DFT results

rev-vdW-DF2 predicts that MoO<sub>2</sub>Cl<sub>2</sub>* dissociation into MoOCl<sub>2</sub>* and O* on the Si-terminated (112) surface of tetragonal MoSi<sub>2</sub> with 5.6 preadsorbed I atoms per nm² (cell cross-section 1.24 nm^2) (remark: the surface itself rearranges; the layer rearranges into a higher form than its reference, and a lower one may exist; the search may have missed a lower arrangement of the layer) has a breaking Mo-O bond distance at the TS of 2.56 Å, a TS imaginary mode frequency with a frozen slab (absolute value) of 219 cm⁻¹, a net adsorbate charge at the transition state from Bader analysis of -3.11 e and a change in forward activation energy on including zero-point energy of -0.02 eV.